- polar orthorhombic (Pca21) Hf₀.₅Zr₀.₅O₂ with Y on 12.5% of the cation sites and F on 6.25% of the anion sites, stress-free, one quasi-random Hf14Zr14Y4O60F4 cell, uniform polarization reversal through the tetragonal structure: HSE06 on r2SCAN+rVV10 geometries (remark: the tetragonal structure is distorted) computed bandgap (at the transition state) 5.87 eV